First-principles data

Compound, Space group, Functional, Remark, Energy of mixing from CaGe2O5 and MgGe2O5 in the P-1 structure [meV/atom]
CaMgGe4O10, P1, rigid-ion Morse (force field), doubtful, 10.33